Simulation summary

Task: estimate the PET-OMAD-S (machine-learned potential) result for Ti2V3C4 [C2/m] (at 8 GPa).
Answer: lowest ω_opt(Γ) (< 0 if imaginary) 212.0 cm-1